Within r2SCAN+rVV10, Zr3Te2S2Se2 [Cm, #8] is found to have a density of states within about 0.4 eV of the Fermi level of 0.191 states/eV per atom and a highest zone-centre vibration of the computed cell of 299.6 cm⁻¹.

Within rev-vdW-DF2, Ni5Ge [P2/m, #10] is found to have a density of states within about 0.4 eV of the Fermi level of 1.236 states/eV per atom, a spin polarisation near the Fermi level of -17.98 % and a largest spin moment on one atom of 0.203 μB.

Within LDA, CuZnSc4Mg4 [Cmmm, #65] is found to have a density of states within about 0.4 eV of the Fermi level of 0.978 states/eV per atom.

Within MS0, AuMgCa2 [Cmmm, #65] is found to have a density of states within about 0.4 eV of the Fermi level of 0.682 states/eV per atom.

Within SCAN, Bi2Sc3Se [C2/m, #12] is found to have a density of states within about 0.4 eV of the Fermi level of 0.438 states/eV per atom.

ordered Mg0.5Cd2.5Ir2Ag [I4/mmm, #139] was studied in LDA, where its density of states within about 0.4 eV of the Fermi level equals 0.564 states/eV per atom.

Rh2NiScB2 [Cccm, #66] was studied in r2SCAN-L, where its density of states within about 0.4 eV of the Fermi level equals 0.423 states/eV per atom.

NiVBaSb2 [I-4m2, #119] was studied in r2SCAN+rVV10, where its density of states within about 0.4 eV of the Fermi level equals 0.572 states/eV per atom, its spin polarisation near the Fermi level equals 23.35 % and its largest spin moment on one atom equals 2.018 μB.

Within r²SCAN, LaCeNi2O6 [R32] (remark: doubtful: the average over energy may be far from the value at the Fermi level itself, and can even change the other way) is found to have a density of states within about 0.4 eV of the Fermi level of 1.422 states/eV per atom.

Within HSE, ordered Ta0.5Nb0.5WMo4 [P-1, #2] (+1.2% biaxial strain in the (100) plane) is found to have a density of states within about 0.4 eV of the Fermi level of 0.383 states/eV per atom and a mean in-plane stress, positive in tension of 5.246 GPa.

Within HSE, Cu3Ta [P4/mmm, #123] is found to have a density of states within about 0.4 eV of the Fermi level of 0.847 states/eV per atom and a highest zone-centre vibration of the computed cell of 161.6 cm⁻¹.

ordered ZrNbSi0.25Ge0.75 [I4mm, #107] was studied in GGA-PBEsol, where its density of states within about 0.4 eV of the Fermi level equals 0.530 states/eV per atom.